Calculated properties

ruthenium (0001) substrate carrying an adsorbed layer of atomic aluminum (1.02 nm² cell) was studied in r²SCAN+rVV10//rev-vdW-DF2 (remark: not checked against measurements), where its adlayer formation energy per adsorbate at 1.0/nm², with bulk Al as the reference state equals -0.79 eV, its adlayer formation energy per adsorbate at 9.8/nm², with bulk Al as the reference state equals -1.19 eV, its adlayer formation energy per adsorbate at 11.8/nm², with bulk Al as the reference state equals -1.18 eV, its adlayer formation energy per adsorbate at 13.8/nm², with bulk Al as the reference state equals -1.16 eV and its adlayer formation energy per adsorbate at 15.7/nm², with bulk Al as the reference state equals -1.09 eV.

cyclopentadienyl adsorbates on the Ni/Si-terminated NiSi(111) surface (1.54 nm² cell) was studied in r²SCAN+rVV10//rev-vdW-DF2 (remark: not checked against measurements; the surface itself rearranges), where its ΔE_f per adsorbate at 3.9 nm^-2 vs. CH4(g) and H2(g), mean equals 5.51 eV.

Within optB88-vdW//rev-vdW-DF2, an adlayer of acac on Al-terminated θ-CuAl2(001) (1.46 nm² cell, acac: acetylacetonate) (remark: not checked against measurements; the surface itself rearranges; lies above a mixture of thinner and denser layers in rev-vdW-DF2) is found to have a coverage-dependent average formation energy per adsorbate, θ = 2.1 nm⁻², relative to CH4, H2O and H2 in the gas phase of 2.11 eV.

an adlayer of CN on Si-terminated tetragonal WSi2(112) (1.24 nm² cell) was studied in r²SCAN+rVV10//rev-vdW-DF2 (remark: not checked against measurements; the surface itself rearranges; lies above a mixture of thinner and denser layers in rev-vdW-DF2), where its coverage-dependent average formation energy per adsorbate, θ = 6.4 nm⁻², relative to CH4, NH3 and H2 in the gas phase equals 2.89 eV and its coverage-dependent average formation energy per adsorbate, θ = 8.0 nm⁻², relative to CH4, NH3 and H2 in the gas phase equals 2.97 eV.

an adlayer of atomic Si on Si-terminated PtSi(011) (axes b < a < c) (1.58 nm² cell) was studied in optB88-vdW//rev-vdW-DF2 (remark: not checked against measurements), where its ΔE_f per adsorbate at 0.6 nm^-2 vs. SiH4(g) and H2(g), mean equals 0.16 eV, its ΔE_f per adsorbate at 10.1 nm^-2 vs. SiH4(g) and H2(g), mean equals -0.08 eV, its ΔE_f per adsorbate at 12.7 nm^-2 vs. SiH4(g) and H2(g), mean equals -0.03 eV and its ΔE_f per adsorbate at 15.8 nm^-2 vs. SiH4(g) and H2(g), mean equals 0.02 eV.

an adsorbed layer of atomic hydrogen on TiSi2(131) (C54 phase, Si/Ti-terminated, cell axes a < b < c) (1.11 nm² cell) was studied in rev-vdW-DF2 (remark: not checked against measurements), where its mean energy of formation per adsorbate from H2(g) at 16.3 per nm² equals -0.17 eV.

an adsorbate layer of CHC on CoSi2(111) with Si termination (1.12 nm² cell) was studied in optB88-vdW//rev-vdW-DF2 (remark: not checked against measurements; the surface itself rearranges; may be far too high, as forms that rebuild the surface were set aside), where its ΔE_f per adsorbate at 15.2 nm^-2 vs. CH4(g) and H2(g), mean equals 3.97 eV.

an adlayer of CH on W(110) (1.14 nm² cell) was studied in r²SCAN+rVV10//rev-vdW-DF2 (remark: at best metastable in rev-vdW-DF2; lies above a mixture of thinner and denser layers in rev-vdW-DF2), where its ΔE_f per adsorbate at 11.4 nm^-2 vs. CH4(g) and H2(g), mean equals 0.67 eV.